1. Pd(001)/Ga2O3(0001) (corundum structure) interface: r2SCAN+rVV10 (remark: this method failed a lab check: a work of adhesion's change between two substrates) work of separation 1.49 J/m², work of adhesion (at most twice the metal's surface energy) 1.49 J/m², contact angle 107 degrees
2. Pm-3m NiAl(110) on C2/m GaTe(20-1): r2SCAN+rVV10 (remark: this method failed a lab check: work of separation) work of separation 0.339 J/m²
3. R-3m LiRhO2(10-14) on Fd-3m Si(100), fit 2: r2SCAN+rVV10 work of separation 2.55 J/m², shortest distance across 1.66 Å, interface dipole -0.740 eV
4. cubic PbTe(110)/orthorhombic Sb2S3(100): r2SCAN+rVV10 work of separation 0.277 J/m², shortest distance across 2.99 Å, interface dipole 0.00563 eV
5. tetragonal In(001)/tetragonal IrO2(110): r2SCAN+rVV10 work of separation 2.36 J/m², shortest distance across 2.19 Å, contact potential -2.16 eV
6. cubic LaMg3(110)/orthorhombic Cr3C2(001): r2SCAN+rVV10 work of separation 2.81 J/m², shortest distance across 2.56 Å, contact potential -1.21 eV
7. rhombohedral KLaO2(0001)/tetragonal SnO2(100): r2SCAN+rVV10 work of separation 0.554 J/m², shortest distance across 2.78 Å, interface dipole -4.04 eV
8. Pnma NiGe(101) on P63/mmc InSe(0001): r2SCAN+rVV10 (remark: this method failed a lab check: work of separation) work of separation 0.672 J/m²